{"formula": "tetragonal FePd2Zn", "sg": "I4/mmm, #139", "case": "ferromagnetic alignment", "xc": "rVV10", "magnetic moment [μB/atom]": 0.9}
{"formula": "tetragonal CeY2In3", "sg": "P4/mmm, #123", "xc": "PBEsol", "C12 [GPa]": 44.07, "C13 [GPa]": 56.73, "C33 [GPa]": 90.16, "C44 [GPa]": 55.20, "polycrystalline Poisson's ratio ν (Hill average)": 0.285, "polycrystalline longitudinal sound velocity [km s⁻¹]": 3.718}
{"formula": "tetragonal KSrSb", "sg": "P4/nmm, #129", "xc": "AM05", "ΔE_f [eV atom⁻¹]": -0.8}
{"formula": "tetragonal SnGeTe2", "sg": "P4/mmm, #123", "xc": "PBEsol", "bulk elastic modulus [GPa]": 52}
{"formula": "trigonal Cu3Ni2", "sg": "P-3m1, #164", "xc": "r²SCAN", "DOS within ~0.2 eV of E_F [states/eV per atom]": 1.035}
{"formula": "Ba2Y2Sn2O", "sg": "I4/mmm", "xc": "HSE06", "remark": "doubtful: it includes the strain energy of another functional's geometry", "ΔE_f [eV atom⁻¹]": -1.5}
{"formula": "trigonal W2Pb2S5Se3", "sg": "P3m1, #156", "case": "at a pressure of 1 GPa", "xc": "r2SCAN+rVV10", "a-axis length [Å]": 3.555, "lattice constant c [Å]": 23.82, "D_calc [g/cm^3]": 7.513, "average distance from each atom to its closest neighbor [Å]": 2.583, "shortest W nearest-neighbour distance [Å]": 2.471, "maximum first-shell W–neighbour separation r_max [Å]": 2.576}
{"formula": "CrPd9Au2", "sg": "I4/mmm", "xc": "MACE-MPA-0 (machine-learned potential)", "atomic volume [Å^3/atom]": 16}